Simulation summary

compound & system & method & remark & reaction energy (electronic) [eV] & free energy of reaction, ΔGr, at 200 °C and a partial pressure of 1 bar for each gas [eV] & free energy of reaction, ΔGr, at 300 °C and a partial pressure of 1 bar for each gas [eV] & free energy of reaction, ΔGr, at 400 °C and a partial pressure of 1 bar for each gas [eV] \\
\hline
reaction Rh(C2H4)2Cp(g) + 5/4 chd(g) → Rh(s) + 25/12 C6H6(g) + 2 C2H4(g) + 5/4 H2(g) & chd: 1,3-cyclohexadiene & r2SCAN+rVV10//rev-vdW-DF2 & this method missed its lab check, putting depositions too far uphill & -0.39 & -2.67 & -3.08 & -3.49 \\
reaction 3 MoH2Cp2(g) + 4/3 SiH3Cl(g) → Mo3Si(s) + 1/3 SiCl4(g) + 6 CpH(g) + 2 H2(g) & - & rev-vdW-DF2 & this method missed its lab check, putting depositions too far uphill & -0.86 & -3.68 & -4.30 & -4.90 \\
the reaction Co(acac)2(g) + 2 SiH3Cl(g) → CoSi2(s) + 2 CH3CCH(g) + 2 HCHO(g) + 2 CO(g) + 3 H2(g) + 2 HCl(g) & acac: acetylacetonate & RPBE//rev-vdW-DF2 & this method missed its lab check, putting depositions too far uphill & 7.17 & 0.78 & -0.38 & -1.54 \\
reaction Ir(acac)3(g) + 57/2 O3(g) → Ir(s) + 9 CO2(g) + 6 CO(g) + 57/2 O2(g) + 21/2 H2O(g) & acac: acetylacetonate & optB88-vdW//rev-vdW-DF2 & this method missed its lab check, putting depositions too far uphill & -90.88 & -108.47 & -112.11 & -115.68 \\